Formula, Method, Threshold voltage [V], Channel charge [10¹²/cm²]
"high-k/metal gate stack of TiN, 2.1 nm HfO2 and 0.5 nm interfacial SiO2 whose cap plane contains 1 Ta, oxygen plane 3 N and contact plane 4 Hf", drift-diffusion with the PBEsol/HSE06 barrier, 0.197, 8.81